YPd2Pt [P4/mmm]; DFT-r2SCAN; ρλ figure of merit along the worst transport axis 14.9 ×10⁻¹⁶ Ω m²
CsSnSeS2 [P-1]; r²SCAN+rVV10; m_e* (DOS) 0.93 m₀; N_c at 300 K 2.2e+19 cm^-3; energy of the next conduction band above the lowest one 0.56 eV; effective hole mass 2.6 m₀; valence-band density-of-states effective mass 3.0 m₀; N_v at 300 K 1.3e+20 cm^-3